{"compound": "amorphous InGaZnO₄", "system": "Zn atom (neighbours O at 1.92, 2.03 and 2.18 Å; H at 1.67 Å; nearest metal Zn at 3.07 Å; 1.67 Å from the defect) at interstitial H (charge -1; as H on metal; nearest metals Zn at 1.7 Å, Zn at 1.7 Å, In at 2.6 Å, Ga at 3.3 Å and Zn at 3.3 Å)", "method": "LAK ΔSCF on r2SCAN geometries", "remark": "not checked against measurements; a learned potential made the glass; usually not the lowest form at this charge; without the cell's charged background, about 0.2 eV higher per unit of positive charge", "Zn 2p chemical shift in binding energy, referenced to the average of all Zn sites in the defect-free film [eV]": 0.06}